With r2SCAN+rVV10, we obtain for Rb6AlSb3 in P21/m a low-frequency dielectric constant of 10.9.